Computed values

Crystal & Space group & Method & Net magnetic moment [μB/atom] \\
\hline
Sc2RhIn & P4/mmm & r2SCAN+rVV10 & 0.0 \\
Cu$_2$ZnSiSe$_3$S & Cm & DFT-HSE06 & 0.0 \\
Zn$_2$BeO$_3$ & Imm2 & DFT-HSE06 & 0.0 \\
Cd$_3$O(OH)$_4$ & P$\bar{3}$m1 & r2SCAN+D4 & 0.0 \\
Ca$_5$Al & Pnma & DFT-r2SCAN & 0.1 \\
Sr$_3$GaSbO$_7$ & I4mm & DFT-HSE06 & 0.0 \\
InSe & I4/mmm & r2SCAN+rVV10 & 0.0 \\
CsSbSe2 & P21/c & DFT-r2SCAN & 0.0 \\
VW2B4 & Immm & DFT-r2SCAN & 0.0 \\
Li$_2$CoGa$_8$ & P4/mmm & DFT-r2SCAN & 0.0 \\
Cu$_8$In & P$\bar{3}$1m & DFT-r2SCAN & 0.0 \\
NaYMgWO$_6$ & P2$_1$ & DFT-r2SCAN & 0.0 \\